Computed values

Si2H6 adsorbed on Si-terminated NbSi2(10-12) precovered with 6.5 Br per nm², slab area 1.53 × 10⁻¹⁴ cm² per cell by optB88-vdW//rev-vdW-DF2 (remark: the same calculation in rev-vdW-DF2 missed its lab check on clean surfaces; the surface itself rearranges; an adsorbed state may be short-lived) -> adsorption energy (negative if bound) -0.44 eV
the reaction PH* → H* + P* on Al/Ru-terminated RuAl(110) by rev-vdW-DF2 (remark: not checked against measurements) -> reaction energy (each species adsorbed separately) -0.91 eV